First-principles data

According to rev-vdW-DF2, the reaction AlH3(N(CH3)3)* → AlH2(N(CH3)3)* + H* on Al-terminated θ-CuAl2(001) precovered with 1.1 dmap per nm² (1.83 nm² cell, dmap: 1-dimethylamino-2-propoxide) (remark: the surface itself rearranges) has a breaking Al-H bond distance at the TS of 3.86 Å, a magnitude of the TS imaginary frequency with the slab atoms held fixed of 281 cm^-1, a q_Bader(ads) at the TS of -1.13 e and a ZPE correction to E_a,fwd of -0.09 eV.